Computed values

* hexagonal gallium nitride, H interstitial defect paired with Ca replacing Ga, spin magnetic moments of 1 and 0 μB in charge states +1 and 0, respectively: DD-r2SCAN + one-dimensional multiphonon theory with HSE06 coupling (remark: from an extrapolated curve; such values missed their lab check badly, and real capture can be far faster) hole capture cross section by direct multiphonon emission at 300 K for the defect in charge state 0 1.2e-14 cm²
* monoclinic hafnium oxide, Pb replacing Hf, spin magnetic moments of 0 and 1 μB in charge states 0 and -1, respectively: HISS + one-dimensional multiphonon theory with HSE06 coupling (remark: one charge is never the lowest (negative U); from an extrapolated curve; such values missed their lab check badly, and real capture can be far faster) electron capture cross-section σ$_n$ at 300 K via direct multiphonon emission, defect charge q = 0 before capture 2.2e-17 cm²
* β-silicon nitride, Sb replacing N, 3-fold Si-coordinated N site, mean distance 1.74 Å, total magnetic moment 1 μB for q = +3 and 0 μB for q = +2, metastable configuration for q = +2: HSE06 + one-dimensional multiphonon theory (remark: it has rearranged away from the named sites; the repulsion is overstated; such values missed their lab check badly, and real capture can be far faster) hole capture cross section by direct multiphonon emission at 300 K for the defect in charge state +2 3e-22 cm², hole capture cross section by direct multiphonon emission at 150 K for the defect in charge state +2 3.2e-24 cm², hole capture cross section by direct multiphonon emission at 450 K for the defect in charge state +2 2.5e-21 cm², nonradiative hole capture coefficient at 300 K, direct multiphonon emission, for a centre initially in charge state +2 3.5e-15 cm³/s, E$_a$(σ$_p$) near 300 K, q = +2 before capture 0.15 eV
* diamond cubic silicon [Fd-3m, #227], N interstitial defect, net magnetization 1 μB (q = 0), 0 μB (q = -1), metastable geometry for q = -1: HSE06 + one-dimensional multiphonon theory (remark: such values missed their lab check badly, and real capture can be far faster) electron capture cross-section σ$_n$ at 300 K via direct multiphonon emission, defect charge q = 0 before capture 3.8e-14 cm², electron capture cross-section σ$_n$ at 150 K via direct multiphonon emission, defect charge q = 0 before capture 5.8e-14 cm², electron capture cross-section σ$_n$ at 450 K via direct multiphonon emission, defect charge q = 0 before capture 2.9e-14 cm², C$_n$ (300 K, direct multiphonon capture, defect charge q = 0 before capture) 8e-07 cm³/s, thermal activation energy of σ$_n$ near 300 K, electron capture at q = 0 -0.02 eV
* InGaZnO4 [P2/m], vacancy of O, with its cations ordered, on the O site with 3 In + 1 Zn neighbours at a mean 2.12 Å, net spin 1 μB at charge +1 and 0 μB at charge 0, in a metastable form at charge 0: r2SCAN + one-dimensional multiphonon theory with HSE06 coupling (remark: one charge is never the lowest (negative U); one vibration describes it poorly; near or past the s-wave limit, so it only shows fast capture; such values missed their lab check badly, and real capture can be far faster) electron capture cross-section σ$_n$ at 300 K via direct multiphonon emission, defect charge q = +1 before capture 1.5e-13 cm²
* 4H-silicon carbide, silicon divacancy, Si(h) and Si(k) sites, total magnetization 6 μ_B (q = -2) and 5 μ_B (q = -3), metastable structure at both q = -2 and q = -3: r2SCAN + one-dimensional multiphonon theory with HSE06 coupling (remark: the same atoms are lower as another defect; the pair isn't bound at some charges; from an extrapolated curve; such values missed their lab check badly, and real capture can be far faster) electron capture cross-section σ$_n$ at 300 K via direct multiphonon emission, defect charge q = -2 before capture 1.6e-19 cm²